Simulation summary

Crystal	Symmetry	System	Functional	Remark	Result
tetragonal (P42/nmc) HfO2 with Si on 12.5% of the cation sites, with the dopants clustered on neighbouring sites	-	stress-free, Hf28Si4O64 cell	LDA	the same calculation in r2SCAN+rVV10 missed its lab check; the tetragonal cell is distorted, and is tetragonal only on average	mean static dielectric constant at fixed strain 31.3; lowest principal clamped static permittivity ε^S 19.6; intermediate principal static κ at fixed strain 31.8; largest principal static εr at constant strain 42.5
amorphous Ga2O3	-	H atom (of a hydroxyl; nearest O at 0.972 and 2.12 Å; its O has Ga at 1.92 Å (which has 5 O), Ga at 1.99 Å (6 O)) at interstitial H (charge -1; as a hydroxyl; nearest metals Ga at 2.3 Å, Ga at 2.5 Å, Ga at 2.6 Å, Ga at 2.9 Å and Ga at 3.2 Å)	r²SCAN	such values missed their lab check, which had only other elements; a learned potential made the glass; metals trap two of the electrons, and in HSE06 such forms are almost never as stable as charge +1; includes a lasting rearrangement of the glass	electric quadrupole coupling constant C_Q of the ²H nucleus 0.276 MHz; quadrupolar asymmetry 0.06
amorphous 2:1:1 indium-gallium-zinc oxide	-	Ga atom (bonded to 4 O at 1.79 to 1.92 Å), pristine structure from quench run 2	r²SCAN	such values missed their lab check; a learned potential made the glass	⁷¹Ga quadrupolar coupling constant C_Q 19.4 MHz; quadrupolar asymmetry 0.52
baddeleyite (zirconia)	-	Nb_Zr–H_i pair, charge -1, C1 symmetry, local vibrational mode: the highest of 3, mainly a stretch of Nb-H	r²SCAN	-	fraction of the mode's kinetic energy localized on the defect's H atom 0.98
isolated system of one neutral neon atom and one neutral bromine atom	-	lowest electronic state found, relative to the separated-atom limit	scalar-relativistic Hartree-Fock	not checked against measurements	interaction potential at an internuclear distance of 1.6 Å 6.578 eV; interaction potential at an internuclear distance of 1.8 Å 3.359 eV; interaction potential at an internuclear distance of 2 Å 1.693 eV; interaction potential at an internuclear distance of 2.2 Å 0.843 eV; interaction potential at an internuclear distance of 2.4 Å 0.414 eV; interaction potential at an internuclear distance of 2.6 Å 0.201 eV
gas-phase reaction B(SiH3)3 → B(SiH3)2 + SiH3	-	-	a collision-limit estimate on r2SCAN-D4//PBE0-D3(BJ)	not checked against measurements	upper limit of log10 k∞ (k∞ in s⁻¹) at 200 °C -17.1; upper limit of log10 k∞ (k∞ in s⁻¹) at 300 °C -11.0; upper limit of log10 k∞ (k∞ in s⁻¹) at 400 °C -6.7
monoclinic arsenic triselenide	-	Sb_Se center, 4e Wyckoff site, 2 As neighbours, mean distance 2.45 Å	r2SCAN+rVV10	-	shortest Sb–As bond length, q = -1 2.67 angstrom; Sb dopant offset from the lattice site at q = -1 0.37 angstrom
a shorted capacitor of polar (Pca21) Hf0.5Zr0.5O2 (001) between W(110) electrodes	-	8 cation planes thick, ordered alloy, bcc W strained to fit the film, abrupt single-domain model, polarization counted from cubic fluorite, with Al in place of all the outermost cations and 1/2 O removed for each outermost cation at its top interface, polarized away from the top interface, at the interface that the polarization points toward	r2SCAN+rVV10	not checked against measurements	d(outermost film cations–first electrode plane) 2.58 angstrom; corrugation of the electrode plane nearest the film 0.33 angstrom; σ_Bader (electrode half next to the interface) 0.06 e/nm²; average Bader charge of the film's outermost O atoms -1.26 e; largest outward offset of the film's O from its terminal cation layer 0.93 angstrom
water-induced Ge–Ge bond scission in the GeH2F-GeH3 cluster model of germanium in aqueous solution	-	+3 explicit H2O, pure H2O, associative	r2SCAN-D4/SMD//B3LYP-D4	this method missed its lab check	Gibbs free energy of the reactant complex relative to the separated reactants at 25 °C 21.5 kJ/mol; free energy of intermediate 1 (adduct) at 25 °C with respect to the separated reactants 70.0 kJ/mol; ΔG(TS2, Ge–Ge cleavage) vs. separated reactants at 25 °C 139.9 kJ/mol; ΔG of the second intermediate vs. separated reactants (bond broken, new group bound to the center, 25 °C) 125.5 kJ/mol; ΔG of the product complex vs. separated reactants (25 °C) 12.3 kJ/mol
uncovered Pt(111) substrate	-	one impact of a neutral 6.8 eV Xe atom, projectile launched 45° from the normal, aimed to miss one top-layer platinum atom by 1.09 Å and another by 1.00 Å, 0 K substrate, taken when the projectile feels the strongest force	r2SCAN molecular dynamics	one trajectory, not a mean	F_projectile 12.8 eV/Å; projectile distance to the closest platinum atom 2.14 angstrom; height of the topmost host atom minus that of the projectile -1.94 angstrom; projectile KE 2.99 eV
gas-phase reaction ZnPh2 → ZnPh + Ph	-	-	ωB97M(2)//PBE0-D3(BJ)	not checked against measurements	bond strength as the dissociation enthalpy at T = 298 K 358.3 kJ/mol
palladium silicide	P-62m	unsupported (0001) film with a thickness of 0.55 nm, made, 3 atomic layers thick, both Pd/Si surface layers 1.75 Å above the subsurface Pd/Si layer as cut	RPBE on rescaled r2SCAN geometries	this method missed its lab check on elements' work functions	work function 4.39 eV
TiBr4* → TiBr3* + Br* on N/Ti-terminated TiN(100)	-	-	RPBE//rev-vdW-DF2	this method puts whole depositions too far uphill	ΔE_rxn (species adsorbed separately) 0.48 eV
gaseous Si(OH)2(OEt)	-	name: ethoxodihydroxosilicon	ωB97X-D3(BJ)	-	minimum Si–O distance between central atom and ligand 1.635 angstrom; longest centre–ligand distance r_max(Si–O) 1.648 angstrom; θ_min(O–Si–O) 108 degrees; largest angle subtended at Si by two O atoms 109 degrees
formation of Al(N(CH3)2)3Cl* and TiCl3* from Al(N(CH3)2)3* and TiCl4* on the Al termination of Al3Ti(110)	-	-	harmonic transition-state theory on optB88-vdW//rev-vdW-DF2	the same calculation in rev-vdW-DF2 missed its lab check on barriers	log10(kf/s⁻¹) at 200 °C, per site at unit coverages 0.9; log10(kf/s⁻¹) at 300 °C, per site at unit coverages 3.1; log10(kf/s⁻¹) at 400 °C, per site at unit coverages 4.7; log10 of the reverse rate constant in s⁻¹ at 300 °C, per site at unit coverages 7.8
HfO2 on SiO2/Si(001)	-	Si atom (bonded to 1 O at 1.67 Å, 1 C at 1.86 Å and 2 Si at 2.31 to 2.33 Å; bonded to the added C; 0.7 Å into the Si from the Si/SiO2 interface at the channel's upper face) at a Si dangling bond (backed by two Si and one O) with added CH3 (charge 0; 0.2 Å into the amorphous SiO2 from the Si/SiO2 interface at the channel's upper face) in a stack	r2SCAN ΔSCF on HSE06 geometries	atoms' shifts narrowly missed their lab check; one small model of the interface; the frozen core made Si's shifts 12% too large in test molecules	XPS binding-energy shift of Si 2p from the same atom's defect-free value -0.07 eV